{"formula": "silyl-transfer reaction NbI5 + Si2H6 → Nb(SiH3)I4 + SiH3I in the gas phase", "xc": "CCSD(T)//ωB97X-D3(BJ)", "remark": "not checked against measurements", "enthalpy of reaction at 298 K [kJ/mol]": 5.4}
{"formula": "AsOBr + Br⁻ channel of DEA to gaseous AsOBr2", "xc": "CCSD(T)//ωB97X-D3(BJ)", "remark": "not checked against measurements", "thermochemical onset at 0 K [eV]": -2.57}
{"formula": "pristine amorphous Al2O3", "case": "HfCl4 adsorbed on a full inhibitor layer of (dimethylamino)trimethylsilane (bound by SiMe3(NMe2) → SiC4H12N* + CH3*; 0.9 per nm²), 1.11 nm² cell", "xc": "optB88-vdW//r2SCAN+rVV10", "remark": "not checked against measurements; includes a rearrangement of the surface; one patch of a glass that a learned potential made", "adsorption energy for molecular (undissociated) adsorption, negative if favorable [eV]": -2.36}
{"formula": "In-Ga-Zn oxide (amorphous, 1:2:1 metal atomic ratio)", "case": "Ga atom (bonded to 4 O; 3.03 Å from the defect) at interstitial H (charge -1; as H on metal; nearest metals Zn at 1.8 Å, In at 1.9 Å, Zn at 2.8 Å, Ga at 3.0 Å and Zn at 3.2 Å)", "xc": "LAK on r2SCAN geometries", "remark": "such values missed their lab check; a learned potential made the glass; usually not the lowest form at this charge; includes a lasting rearrangement of the glass", "⁷¹Ga C_Q [MHz]": 38.0}
{"formula": "Ge(111), with one H on each top Ge atom, after replacing 7.2 H per nm² by I", "case": "1.25 nm² cell", "xc": "r2SCAN+rVV10", "remark": "this method missed its lab check on level shifts", "ΔE_vac vs. the unmodified surface (referenced to the potential deep in the slab) [eV]": 0.76}
{"formula": "clean Ru(0001) surface", "case": "N atom (in C4H12N2Ti; bonded to 2 C and Ti) of the adsorbed product of the step Ti(NMe2)3* → Ti(NMe2)2* + NMe2* (earlier: Ti(NMe2)4 dissociates at its bond to NMe2), coverage 0.99 per nm²", "xc": "r2SCAN ΔSCF on r2SCAN+rVV10 geometries", "remark": "not checked against measurements; the product may have lower forms; the hole is probably overscreened in this small cell", "ΔBE(N 1s) relative to N bound to 2 C and Ti in TDMAT vapor, with the surface's pre-adsorption work function φ added [eV]": -0.05, "final-state (screening) part of the N 1s shift (relative to N bonded to 2 C and Ti in gaseous Ti(NMe2)4, after adding the adsorbate-free surface's work function) [eV]": -1.75}
{"formula": "reactant complex of the gas-phase oxidative addition Rh(EtCp) + HCl → RhH(EtCp)Cl", "case": "triplet", "xc": "ωB97X-D3(BJ)", "r(Cl–H) of the scissile bond [angstrom]": 1.29, "Cl-H MBO (bond broken on reaction)": 0.94, "r_Rh–Cl (bond formed during the reaction) [angstrom]": 2.44, "Mayer bond order for the rhodium–chlorine bond established in the course of the reaction": 0.37, "r_Rh–H (bond formed during the reaction) [angstrom]": 3.09, "Mayer bond order for the rhodium–hydrogen bond established in the course of the reaction": 0.00}
{"formula": "cubic O3Sc2", "sg": "Ia-3, cubic", "case": "vacancy–Cl complex (VO–ClO), in the lowest form on its migration path", "xc": "r²SCAN", "remark": "a rival form or path lies close; not checked against measurements", "P_min (q = +3, E_F at VBM), lowest principal value of the elastic dipole tensor P_ij (P > 0 for expansion) [eV]": 7.5, "middle eigenvalue of the elastic dipole tensor, charge state +3, E_F at the valence band maximum (positive for lattice expansion) [eV]": 18.1, "highest principal component of the elastic dipole tensor, P_max (charge state +3, Fermi level at the valence band maximum, positive for expansion of the host) [eV]": 20.4}
{"formula": "amorphous SiO2 with 4.1 OH per 100 Å² of surface", "case": "reaction [C2H3O2]* + HfCp(OMe)3 → OMe* + [C2H3O2]Hf(C5H5)(OMe)2 (HfCp(OMe)3 = (cyclopentadienyl)trimethoxohafnium) at a full inhibitor layer of acetic acid (bound by AcOH + OH* → C2H3O2* + H2O; 3.4 per nm²), 1.45 nm² cell, gas at 10 Pa", "xc": "transition-state theory on ωB97M-V//r2SCAN+rVV10", "remark": "not checked against measurements; one patch of a glass that a learned potential made; the slab has a lower form; with estimated vibrations", "log10 of the forward rate constant from the adsorbed state (s⁻¹) at 250 °C": 6.8}
{"formula": "orthorhombic Hf0.5Zr0.5O2 slab between the (111) surfaces of two TiN electrodes", "case": "mean line of the regular O atoms 3 to 5.5 Å from the metal in the orthorhombic Hf0.5Zr0.5O2 in a stack", "xc": "PBEsol ΔSCF on r2SCAN geometries", "remark": "one small model of the interface; the oxide's binding energies are probably too high", "E_B(O 1s) relative to E_F, calibrated to one measured peak [eV]": 531.63}
{"formula": "an isolated pair of neutral Cs and Tl atoms", "case": "lowest electronic state found, head-on collision, by centre-of-mass energy", "xc": "scalar-relativistic LDA", "remark": "not checked against measurements; lacks spin-orbit coupling, which matters here", "distance of closest approach at 1 eV [angstrom]": 2.477, "distance of closest approach at 3 eV [angstrom]": 2.264, "distance of closest approach at 10 eV [angstrom]": 1.955, "distance of closest approach at 30 eV [angstrom]": 1.646, "distance of closest approach at 100 eV [angstrom]": 1.318}
{"formula": "(100)-oriented orthorhombic Hf0.5Zr0.5O2 on amorphous SiO2", "case": "O atom (bonded to 1 Si at 1.61 Å, 1 Zr at 2.07 Å and 1 Hf at 2.46 Å; 0.5 Å from the defect's centre; 0.1 Å into the orthorhombic Hf0.5Zr0.5O2 from the interface) at an O vacancy (charge +2; 0.3 Å into the orthorhombic Hf0.5Zr0.5O2 from the interface) in a stack", "xc": "r2SCAN ΔSCF on HSE06 geometries", "remark": "atoms' shifts narrowly missed their lab check; one small model of the interface; the alloy is an ordered stand-in; includes a wider rearrangement of the stack; atoms move off their sites; the defect has rebonded away from its first site; not converged with the cell's size", "O 1s core-level shift relative to the same atom in the defect-free structure [eV]": 0.89}
{"formula": "neutral Cl atom interacting with a neutral Ge atom in vacuum", "case": "lowest electronic state found, classical scattering by the repulsive part of the potential, by centre-of-mass energy", "xc": "scalar-relativistic CCSD(T)", "remark": "not checked against measurements", "elastic momentum-transfer cross section Q_m at 100 eV [Å²]": 3.54, "elastic momentum-transfer cross section Q_m at 300 eV [Å²]": 2.03, "elastic momentum-transfer cross section Q_m at 1000 eV [Å²]": 1.03}
{"formula": "L12 Al3Sc", "sg": "Pm-3m, cubic", "case": "Al vacancy (VAl)", "xc": "GGA-PBEsol", "remark": "not checked against measurements", "relaxation volume [Å^3]": -1.4, "minimum dE_f/dε over defect orientations for biaxial tensile strain in the (001) plane [meV/%]": 8, "biaxial strain coefficient of the defect formation energy ((001) plane, tensile positive), highest value over all orientations [meV/%]": 23, "strain derivative of the defect formation energy for uniaxial stress along [100] (tensile strain positive), minimum over defect orientations [meV/%]": -3, "highest slope of formation energy vs. tensile strain among defect orientations, uniaxial stress along [100] [meV/%]": 10}
{"formula": "amorphous Si3N4 with 4.3 NH2 and 4.3 NH per nm²", "case": "reaction N-H* + SiMe3(NMe2) → N-SiMe3* + HNMe2 (first ligand exchange), 1.16 nm² cell", "xc": "HSE06-D3(BJ)//r2SCAN+rVV10", "remark": "not checked against measurements; one patch of a glass that a learned potential made", "reactant adsorption energy (negative if bound) [eV]": -0.75, "best-site reaction energy including product desorption, from separated reactants to separated products (best of the sites found) [eV]": -0.73}
{"formula": "Cl-covered Si(110)", "case": "reaction GeCl2(g) + Cl* → GeCl3* (insertion in a surface bond) at a surface Si atom, 1.25 nm² cell", "xc": "transition-state theory on HSE06-D3(BJ)//r2SCAN+rVV10 with a ωB97M-V cluster correction", "remark": "not checked against measurements; includes the strain of a crowded layer", "log₁₀ of the first-order rate constant for reaction from the adsorbed state, in s⁻¹, at 800 °C": 1.1, "log₁₀ of the first-order rate constant for reaction from the adsorbed state, in s⁻¹, at 1000 °C": 2.8}